We ran DFT-r2SCAN on cubic perovskite CdCsF3 and found that its phonon contribution to the Helmholtz free energy (T = 50 K) is 31 meV atom⁻¹, its phonon contribution to the Helmholtz free energy (T = 100 K) is 27 meV atom⁻¹, its phonon contribution to the Helmholtz free energy (T = 200 K) is 6 meV atom⁻¹, its phonon contribution to the Helmholtz free energy (T = 298 K) is -25 meV atom⁻¹, its phonon contribution to the Helmholtz free energy (T = 600 K) is -164 meV atom⁻¹ and its phonon contribution to the Helmholtz free energy (T = 1000 K) is -407 meV atom⁻¹.